Calculated properties

Task: estimate the DFT (PBEsol) result for filled β-cristobalite-type CsTaN2 (Fd-3m).
Answer: VRH Poisson's ratio 0.364, longitudinal wave speed c_L in a polycrystal 4.828 km/s, transverse elastic wave velocity in the polycrystal 2.235 km/s and Debye characteristic temperature from elastic data 268.4 K

Task: estimate the AM05 result for Ba2AuCu (Fm-3m).
Answer: VRH Poisson's ratio 0.297, longitudinal wave speed c_L in a polycrystal 2.586 km/s, transverse elastic wave velocity in the polycrystal 1.391 km/s and Debye characteristic temperature from elastic data 149.2 K

Q: What does DFT-LDA give for fluorite CdF₂ (Fm-3m, #225)?
A: The VRH Poisson's ratio is 0.370, the longitudinal wave speed c_L in a polycrystal is 5.163 km/s, the transverse elastic wave velocity in the polycrystal is 2.345 km/s and the Debye characteristic temperature from elastic data is 339.1 K.
As measured, it has a Poisson's ratio of 0.358 (fluorite, 295 K, Hill average of single-crystal constants, ultrasonic pulse), a longitudinal speed of sound of 4.829 km/s (fluorite, 295 K, Hill average of single-crystal constants, ultrasonic pulse), a transverse speed of sound of 2.274 km/s (fluorite, 295 K, Hill average of single-crystal constants, ultrasonic pulse) and a Debye temperature of 317 K (CaF2 type, 298 K, diffraction, X-ray Debye-Waller factors).

Q: What does DFT-LDA give for V6PdSi (Pm-3)?
A: The VRH Poisson's ratio is 0.323, the longitudinal wave speed c_L in a polycrystal is 6.935 km/s, the transverse elastic wave velocity in the polycrystal is 3.544 km/s and the Debye characteristic temperature from elastic data is 507.4 K.